DFT results

formula	space group	theory	result	measured
Mn3Ni8Cu2Ga3	P4/mmm	r2SCAN	cell volume per atom 11.7 Å^3/atom	-
thallium antimony telluride	C2/m	r²SCAN+rVV10	formation energy per atom -0.22 eV atom⁻¹	-
EuGaSn	P63/mmc	HSE06	theoretical energy band gap 0.00 eV	-
BaVN2I	C2221	HSE06	theoretical minimum direct band gap 1.60 eV	-
scheelite-type terbium arsenate	-	PBE	density ρ 6.80 g/cm³; energy relative to competing phases 26 meV per atom	-
NbTcO4	Pc	r2SCAN	maximum altermagnetic spin splitting 0.48 eV; average altermagnetic spin splitting 0.110 eV; energy by which the lowest altermagnetic ordering is favored over its best non-AM competitor -1.3 meV per magnetic atom	-
Hf3Zr2FeSb3	P-62m	r²SCAN+rVV10	magnetic moment per atom 0.00 Bohr magnetons per atom	-
CaRhF7	Imma	HSE06	theoretical minimum direct band gap 2.17 eV	-
W2TeSeS2	Pmn21	r2SCAN	theoretical minimum direct band gap 1.50 eV	-
Mn3Pd	Pm-3m	PBE	formation energy per atom 0.00 eV atom⁻¹	-
Cs2PSe5	P-1	r²SCAN+rVV10	density ρ 4.15 g/cm³; energy relative to competing phases 2 meV per atom; cohesive energy 3.11 eV atom⁻¹	-
bismuth telluride	C2/m	PBE	density ρ 7.31 g/cm³; energy relative to competing phases 72 meV per atom; cohesive energy 2.63 eV atom⁻¹	Bi2Te3 (R-3m): cohesive energy 2.34 eV per atom (heats of formation); Bi2Te3 (trigonal, R-3m): density 7.86 g/cm³